A Ga atom (bonded to 4 O; 3.54 Å from the defect) at interstitial H (charge -1; as a hydroxyl; nearest metals Ga at 2.2 Å, Ga at 2.3 Å, Ga at 2.6 Å, Zn at 2.7 Å and Ga at 2.8 Å) in amorphous InGaZnO₄ generated with a cooling rate of 270 K/ps was studied in LAK on r2SCAN geometries (remark: such values missed their lab check; a learned potential made the glass; metals trap two of the electrons, and in HSE06 such forms are almost never as stable as charge +1; includes a lasting rearrangement of the glass), where its C_Q(⁷¹Ga) equals 11.4 MHz.

Within r²SCAN, a Ga atom (bonded to 5 O; 3.49 Å from the defect) at interstitial H (charge -1; as H on metal; nearest metals In at 1.8 Å, In at 1.9 Å, Ga at 2.7 Å, Ga at 3.2 Å and In at 3.4 Å) in amorphous indium gallium zinc oxide with an atomic ratio of In:Ga:Zn = 2:2:1 (remark: such values missed their lab check; a learned potential made the glass; usually not the lowest form at this charge) is found to have a C_Q(⁷¹Ga) of 17.4 MHz and a η_Q of 0.73.